DFT results

Au2Ga3Al (P-4m2); DFT (r2SCAN); plasma frequency ωp: 7.45 eV; square root of the mean-square Fermi velocity: 11.6 ×10⁵ m/s; interconnect figure of merit ρλ: 11.0 ×10⁻¹⁶ Ω m²; lowest plasma frequency ωp: 7.19 eV; maximum Drude plasma frequency: 7.58 eV; resistivity–mean free path product along the best axis: 10.6 ×10⁻¹⁶ Ω m²